Calculated properties

## amorphous In-Zn mixed oxide with a molar In-to-Zn ratio of 1:2, O atom (bonded to 1 In and 3 Zn; 3.50 Å from the defect) at an O vacancy (charge 0; the missing O was bonded to 4 Zn; nearest metals Zn at 1.6 Å, Zn at 1.7 Å, Zn at 1.8 Å, Zn at 2.4 Å and Zn at 3.4 Å)
LAK on r2SCAN geometries results
remark: such values missed their lab check; a learned potential made the glass
¹⁷O NMR quadrupolar coupling parameter C_Q: 2.96 MHz

## amorphous In-Ga mixed oxide with a molar In-to-Ga ratio of 3:1, O atom (bonded to 3 In and 1 Ga; 3.62 Å from the defect) at interstitial H (charge -1; as a hydroxyl; nearest metals In at 2.5 Å, In at 2.5 Å, In at 2.6 Å, In at 2.8 Å and In at 3.2 Å)
r²SCAN results
remark: such values missed their lab check; a learned potential made the glass; metals trap two of the electrons, and in HSE06 such forms are almost never as stable as charge +1; includes a lasting rearrangement of the glass; the sign means little, as η is near 1
¹⁷O NMR quadrupolar coupling parameter C_Q: -2.31 MHz
asymmetry parameter η of the electric field gradient tensor: 0.99